{"formula": "Mg2FeTi3N6", "sg": "C2/m", "case": "(30-1) facet, slab: large", "xc": "r2SCAN", "adsorption energy of H by r2SCAN [eV]": -0.44, "adsorption energy of OH by r2SCAN [eV]": -0.40, "adsorption energy of H less that of OH by r2SCAN [eV]": -0.04}
{"formula": "delta-NiIn", "sg": "Pm-3m", "case": "(110) facet", "xc": "r2SCAN", "adsorption energy of H by r2SCAN [eV]": -0.30, "adsorption energy of S by r2SCAN [eV]": -1.39, "adsorption energy of H less that of S by r2SCAN [eV]": 1.08}
{"formula": "MgZr2Ta3C6", "sg": "P-3m1", "case": "(10-14) surface", "xc": "r2SCAN", "adsorption energy of H by r2SCAN [eV]": -1.09, "adsorption energy of S by r2SCAN [eV]": -1.36, "adsorption energy of H less that of S by r2SCAN [eV]": 0.27}
{"formula": "Ni5Ge2Si3", "sg": "P2_1/c", "case": "(100) facet, slab: large", "xc": "r2SCAN", "adsorption energy of H by r2SCAN [eV]": -0.24, "adsorption energy of O by r2SCAN [eV]": 0.57, "adsorption energy of H less that of O by r2SCAN [eV]": -0.81}
{"formula": "CoNi4Sb4Te", "sg": "P3m1", "case": "(0001) surface", "xc": "r2SCAN", "adsorption energy of H by r2SCAN [eV]": 0.28, "adsorption energy of S by r2SCAN [eV]": 0.56, "adsorption energy of H less that of S by r2SCAN [eV]": -0.28}
{"formula": "orthorhombic TiNiSi", "case": "slab: large", "xc": "r2SCAN", "adsorption energy of H by r2SCAN [eV]": -1.02}
{"formula": "TiNi5Te2", "sg": "I4/mmm", "case": "(001) surface, slab: large", "xc": "r2SCAN", "adsorption energy of H by r2SCAN [eV]": 0.18, "adsorption energy of CO by r2SCAN [eV]": -0.04, "adsorption energy of H less that of CO by r2SCAN [eV]": 0.22}
{"formula": "ScTiCN", "sg": "P4/nmm", "case": "(001) facet, slab: large", "xc": "r2SCAN", "adsorption energy of H by r2SCAN [eV]": -0.06}
{"formula": "Ga6Al10B", "sg": "R3m", "case": "(0001) facet, slab: large", "xc": "r2SCAN", "adsorption energy of H by r2SCAN [eV]": -0.37, "adsorption energy of N by r2SCAN [eV]": -1.60, "adsorption energy of H less that of N by r2SCAN [eV]": 1.22}
{"formula": "ZrTaC2", "sg": "R-3m", "case": "(10-14) surface, slab: large", "xc": "r2SCAN", "adsorption energy of H by r2SCAN [eV]": -0.02, "adsorption energy of S by r2SCAN [eV]": -1.11, "adsorption energy of H less that of S by r2SCAN [eV]": 1.09}
{"formula": "Y4Te5", "sg": "I4/m", "case": "(210) facet, slab: large", "xc": "r2SCAN", "adsorption energy of H by r2SCAN [eV]": -1.37, "adsorption energy of N by r2SCAN [eV]": -2.11, "adsorption energy of H less that of N by r2SCAN [eV]": 0.74}
{"formula": "Ti3NbC4", "sg": "Cmmm", "xc": "r2SCAN", "remark": "−0.41 eV on another face", "adsorption energy of H by r2SCAN [eV]": -0.16}
{"formula": "LiThB4C4", "sg": "P4/mnc", "case": "(001) facet", "xc": "r2SCAN", "adsorption energy of H by r2SCAN [eV]": -1.03, "adsorption energy of CH3 by r2SCAN [eV]": -0.62, "adsorption energy of H less that of CH3 by r2SCAN [eV]": -0.41}
{"formula": "SrCuSi", "sg": "P2_13", "case": "(210) facet", "xc": "r2SCAN", "adsorption energy of H by r2SCAN [eV]": -0.59}
{"formula": "Co2NiSi6", "sg": "Immm", "case": "slab: large", "xc": "r2SCAN", "adsorption energy of H by r2SCAN [eV]": -0.44}
{"formula": "Hf3Os2AuHg", "sg": "Cmmm", "case": "(010) facet, slab: large", "xc": "r2SCAN", "adsorption energy of H by r2SCAN [eV]": 0.20}